Simulation summary

Formula  Symmetry  Functional  B0 [GPa]
CaSnSi2O7  C2  PBEsol  141
ordered Mg0.8Zn0.2O  I4/mmm  PBEsol  166
MgSnS2  P3m1  SevenNet-l3i5 (machine-learned potential)  41
CdY2Ag  P4/mmm  HSE06  62
MgAlSiN3  P21  PBEsol  186
Y2Ni2Cu  Immm  HSE06  90
Mg3InN3  P4/mmm  SevenNet-0 (machine-learned potential)  118
VMo3  P4/mmm  MACE-MPA-0 (machine-learned potential)  292
ScCoC2  Amm2  PBEsol  197
ScAlN2  Pmmm  PET-OMAD-S (machine-learned potential)  222
KTiF2Cl2  P4/mmm  PET-OMat-S (machine-learned potential)  45
TiIr7  Fm-3m  HSE06  366
CaHfCu4Al2  P-6m2  PBEsol  87
TaW2Mo  F-43m  PBEsol  287
Rb2BeO2  Ibam  BEEF-vdW  24
WAu4  R-3m  EAM (force field)  166
InAu2ZnGa  P3m1  PET-MAD-S 1.6 (machine-learned potential)  74
BaPb2Te3  P-3m1  PET-OMAD-S (machine-learned potential)  37
ordered In0.6Ga0.4P0.4Sb0.6  R3m  MACE-MPA-0+D3(BJ) (machine-learned potential)  51
HfNbCSn  P63mc  MACE-MPA-0 (machine-learned potential)  177
CaAlLaAg  P4mm  PET-OMat-S (machine-learned potential)  41
MoSn2S6  R-3  rVV10  41
Hf2Ti4CN3  C2  PBEsol  206
MnCo2Sn4  R-3m  MACE-MPA-0 (machine-learned potential)  75
YHTeSe  Pm  PET-OMAD-S+D3(BJ) (machine-learned potential)  24
WRu2  P-1  PBEsol  318
calcium scandate  P21/m  rigid-ion Morse (force field)  129
YCr2Ga2C  P4/mmm  HSE06  124
K2LiSb  R3m  optB88-vdW  14
CsKAg2Te2  P-3m1  SevenNet-0+D3(BJ) (machine-learned potential)  23
ordered Ba0.5Sr0.5Ga2O4  P-31m  PBEsol  99
HfVSe3Te  P3m1  rVV10  36